HSE06-D3(BJ) on r²SCAN+rVV10 geometries gives one HCl molecule on free-standing monolayer h-BN with a six-atom hole (one ring) whose 6 rim atoms each carry one H (in its physisorption well) a calculated gap between the filled and empty levels at Γ (in a periodic sheet of 72 atoms) of 5.67 eV.